DFT results

## Cd4HgS3Se2 in Imm2
hybrid DFT (HSE06) results
energy of formation: -0.64 eV per atom

## cubic Cs2RbScF6 in Fm-3m
hybrid DFT (HSE06) results
energy of formation: -3.44 eV per atom

## hexagonal Sc5Bi3S in P63/mcm
hybrid DFT (HSE06) results
energy of formation: -1.06 eV per atom

## orthorhombic LaCuO3 in Pbcm
DFT (r2SCAN) results
energy of formation: -2.24 eV per atom

## tetragonal Zr4ZnGa in P4/mcc
r2SCAN+SOC results
remark: doubtful: it includes the strain energy of another functional's geometry
energy of formation: -0.36 eV per atom

## Zr2AuAg in P4mm
optB88-vdW results
remark: doubtful: it includes the strain energy of another functional's geometry
energy of formation: -0.36 eV per atom

## tetragonal RhPtNi2Ge2 in P4mm
hybrid DFT (HSE06) results
remark: doubtful: it includes the strain energy of another functional's geometry
energy of formation: -0.54 eV per atom

## rhombohedral Ti2NAs in R3m
DFT (r2SCAN) results
energy of formation: -1.41 eV per atom